Computed values

Within PET-MAD-S 1.6 (machine-learned potential), Pb2SnS2Se (I4/mmm) (remark: without LO-TO splitting) is found to have a top optical phonon of 178 cm-1. Sn3Ge2S10 (P-3m1) (keeping the Sn3Ge2Se10 lattice) was studied in rVV10, where its mean distance to the nearest neighbour equals 2.652 Å and its mean distance from the S site to its first shell of neighbours equals 2.705 Å.